Crystal; Symmetry; Case; Theory; Remark; E_f [eV]
Sn3Mg6Sr2; P31m, trigonal; neutral Mg-on-Sn antisite defect, 33 atoms per supercell, pure elements as reference; HSE06 hybrid DFT; doubtful: it includes the strain energy of another functional's geometry; 1.81
Rh6BaGe4; P-6m2, hexagonal; neutral Rh vacancy (12-fold site), 33 atoms per supercell, pure elements as reference; SOGGA; doubtful: it includes the strain energy of another functional's geometry; 1.22
Zn2Pb3S5; C2/m, monoclinic; neutral Pb-on-Zn antisite defect, 30 atoms per supercell, pure elements as reference; r2SCAN+rVV10; doubtful: it includes the strain energy of another functional's geometry; -0.05
Al2CuNi2Ti; Amm2, orthorhombic; neutral Al vacancy (next to 4 Al, 2 Cu, 6 Ni and 2 Ti), 24 atoms per supercell, pure elements as reference; r2SCAN meta-GGA; -; 2.14
Ga4InNAs4; Cm, monoclinic; neutral As-on-Ga antisite defect (site 4 of 4), 30 atoms per supercell, pure elements as reference; DFT-LDA; doubtful: it includes the strain energy of another functional's geometry; 2.36
CsNa2Bi; R-3m; neutral H interstitial, 32-atom cell, from the pure elements; vdW-DF3-opt1; doubtful: it includes the strain energy of another functional's geometry; 0.58
Zn5Ag; P-62m, hexagonal; neutral Zn-on-Ag antisite defect, 36-atom supercell, Zn-rich conditions; r2SCAN meta-GGA; -; 0.16
ordered Mg0.25Cd0.25Zn0.5O; I-42m, tetragonal; neutral Mg vacancy, 32 atoms per supercell, pure elements as reference; HSE06 hybrid DFT; doubtful: it includes the strain energy of another functional's geometry; 9.22
SrSbAsO6; P312, trigonal; neutral O vacancy, 27 atoms per supercell, pure elements as reference; DFT (PBEsol); -; 3.35
ordered Hg0.375Zn0.625S0.5Se0.5; Pm, monoclinic; neutral Hg-on-Zn antisite defect (site 4 of 5), 32 atoms per supercell, pure elements as reference; SCAN+rVV10; doubtful: it includes the strain energy of another functional's geometry; 1.27
Zr4P3S; R-3m, rhombohedral; neutral P-on-S antisite defect, 32 atoms per supercell, pure elements as reference; HSE06 hybrid DFT; doubtful: it includes the strain energy of another functional's geometry; 0.07
Al3CuNi; P3m1, trigonal; neutral Cu-on-Ni antisite defect, 30 atoms per supercell, pure elements as reference; r2SCAN meta-GGA; -; 1.25
Bi3Se3O; P63/m; neutral Se vacancy, 28-atom cell, from the pure elements; HSE06 hybrid DFT; doubtful: it includes the strain energy of another functional's geometry; 1.25
ordered W0.4Mo0.6S0.8Se1.2; Cm, monoclinic; neutral S-on-Se antisite defect (site 6 of 6), 30 atoms per supercell, pure elements as reference; SevenNet-l3i5+D3(BJ) (machine-learned potential); -; -0.54
ordered In0.2Ga0.2Al0.6N; Imm2, orthorhombic; neutral Ga-on-In antisite defect, 50 atoms per supercell, pure elements as reference; DFT (PBEsol); -; -1.34
AlLa3O; Pm-3m, cubic; neutral H interstitial defect, 40 atoms per supercell, pure elements as reference; r2SCAN+SOC; -; -0.23
CdRb2Cl2Br2; I4/mmm, tetragonal; neutral Rb vacancy, 35 atoms per supercell, pure elements as reference; r2SCAN+rVV10; -; 5.62
Al4Ga3BN8; Cm, monoclinic; neutral Al vacancy (site 3 of 3), 32 atoms per supercell, pure elements as reference; DFT-LDA; doubtful: it includes the strain energy of another functional's geometry; 7.89
ZrHg3S2Cl6; P2_1/c, monoclinic; neutral Cl-on-S antisite defect, 48 atoms per supercell, pure elements as reference; HSE06 hybrid DFT; doubtful: it includes the strain energy of another functional's geometry; 1.19
Au7In6Sb2; P-3m1; neutral O interstitial, 45-atom cell, from the pure elements; r2SCAN meta-GGA; -; -1.55
GeSi5; P2/c, monoclinic; neutral Si-on-Ge antisite defect, 48-atom supercell, Ge-rich conditions; rev-vdW-DF2; doubtful: it includes the strain energy of another functional's geometry; -0.11
W3Mo5; P4mm; neutral H interstitial, 32-atom cell, W-rich; DFT (PBEsol); -; 0.53
Fe7Ni; I4/mmm; neutral Ni vacancy, 32-atom cell, Fe-rich; r2SCAN+rVV10; -; 2.22
Zn2CdO3; Cc, monoclinic; neutral H interstitial defect, 36 atoms per supercell, pure elements as reference; DFT (PBEsol); -; 0.10
Mn2YSi; R3m, rhombohedral; neutral Mn vacancy (site 2 of 2), 32 atoms per supercell, pure elements as reference; PET-OMat-S (machine-learned potential); -; 1.86
Hg6SeTe5; P2; neutral Se-on-Te antisite (site 2 of 3), 24-atom cell, from the pure elements; HSE06 hybrid DFT; doubtful: it includes the strain energy of another functional's geometry; -0.11
Cu3AgSr2P4; P-4m2, tetragonal; neutral native Ag interstitial, 30 atoms per supercell, pure elements as reference; r2SCAN+SOC; doubtful: it includes the strain energy of another functional's geometry; 2.07
ScGe; Pnma, orthorhombic; neutral native Ge interstitial, 32-atom supercell, Sc-rich conditions; DFT (PBEsol); -; 4.85
Ni3RuSi4; R3, rhombohedral; neutral Ni-on-Ru antisite defect, 32 atoms per supercell, pure elements as reference; HSE06 hybrid DFT; doubtful: it includes the strain energy of another functional's geometry; 1.27
Ni9CuSi2; P4/mmm; neutral Ni vacancy (site 2 of 4), 48-atom cell, from the pure elements; PET-OMat-S (machine-learned potential); -; 1.38
MoTaS2Se2; P3m1, trigonal; neutral native Mo interstitial, 36 atoms per supercell, pure elements as reference; PET-MAD-S 1.6 (machine-learned potential); doubtful: it includes the strain energy of another functional's geometry; 2.63
MgGaInO4; R3m, rhombohedral; neutral Mg-on-Ga antisite defect, 28 atoms per supercell, pure elements as reference; DFT (PBEsol); -; 0.40